[r²SCAN+D4] P2Cl4 in P-1: formation enthalpy = -0.7 eV atom⁻¹
[r²SCAN+U] MgVBrCl3 in P2/m: volume = 24 Å3/atom